DFT results

Q: What does r2SCAN+rVV10 give for Zn₄TeSe₃ [#215]?
A: The isochoric specific heat capacity (298 K) is 0.303 J g⁻¹ K⁻¹.

Q: What does r2SCAN give for SrAu₂F₈ [#82]?
A: The isochoric specific heat capacity (298 K) is 0.365 J g⁻¹ K⁻¹.